First-principles data

AuI [Cmme] by optB88-vdW (remark: without LO-TO splitting) → highest optical phonon frequency at Γ 189 cm-1
Y8Si5C [I-4], +2.4% biaxial strain in the (001) plane, other dimensions held by HSEsol → calculated band gap 0.00 eV
Bi4Se3O4 [Amm2] by PBEsol → volume 19.4 Å³/atom
HfZrInN [P-3m1] by mBEEF → E_form -1.14 eV/atom